Ag₄Au₄Pd (I4/mmm, No. 139), (001)-oriented surface, thickness t = 6.0 Å
functional: HSEsol
remark: doubtful: the k-mesh, or the interpolation on it, may be too coarse
electronic DOS in a window of about ±0.2 eV centered on the Fermi energy: 0.275 states/eV per atom

CmPd₃, (111) slab, thickness ca. 7 Å, Cm → Hf substitution at the outermost Cm positions
functional: r2SCAN meta-GGA
magnetization M: 0.59 μ_B/atom

SnZnSiO₅ (C2/c, No. 15)
functional: DFT (PBEsol)
remark: doubtful
reciprocal of the direction-averaged inverse hole effective mass: 1.393 m_0

CuCo₅ (P-6m2, No. 187), (11-20)-oriented surface, thickness t = 4.9 Å
functional: r2SCAN meta-GGA
vacuum work function: 4.56 eV

La4Pt3Ag (Pmm2), Pb substituting for Ag, 1 in 4
functional: HSE06 hybrid DFT
electronic DOS in a window of about ±0.4 eV centered on the Fermi energy: 0.618 states/eV per atom

PtTeSe₄ (P-1, No. 2)
functional: HSE06+D3(BJ)
remark: doubtful: it includes the strain energy of another functional's geometry
heat of formation: -0.07 eV/atom

Ga₂Zn₇Sc₃ (C2/m, No. 12), (100)-oriented surface, thickness t = 4.2 Å
functional: MACE-MPA-0 (machine-learned potential)
surface energy γ: 1.02 J/m^2

Mn (I-43m), V substituting for Mn (site 1 of 4), 1 in 29
functional: DFT (PBEsol)
near-E_F spin polarization: 1.15 %

Nb₉Ta (P4/mmm, No. 123), (110)-oriented surface, thickness t = 4.6 Å
functional: r2SCAN meta-GGA
electronic DOS in a window of about ±0.2 eV centered on the Fermi energy: 1.095 states/eV per atom

Au₃Y₂Ca₂ (R-3m, No. 166)
functional: DFT (PBEsol)
heat of formation: -0.68 eV/atom

NiPt₄Ti₅Ge₅ (Cm, No. 8), neutral titanium vacancy (site 1 of 5), relative to the pure elements, supercell of 45 atoms
functional: DFT (PBEsol)
remark: doubtful
E_f: 4.11 eV

VCa₃N₃ (Cmcm, No. 63), (001)-oriented surface, thickness t = 12.5 Å
functional: HISS
theoretical direct gap E_g,dir: 1.376 eV